Calculated properties

According to HSE06, the (11-20) surface of Co2Ag3Cu (space group P3m1) (5.4 Å film) has a calculated band gap of 0.0 eV. According to PBEsol+SOC, substitutional Mo on the Mn site ($\mathrm{Mo_{Mn}}$) (site 1 of 2) in MgMn$_5$O$_8$ (space group I$\bar{4}$m2, No. 119) (1 in 10) (remark: not the ground state; doubtful: the moment doesn't fit the electron count, so bands are partly filled on this k-mesh) has a net spin moment of the cell of 39.48 μB, a largest spin moment on one atom of 4.367 μB and a largest orbital moment on one atom, in size of 0.010 μB.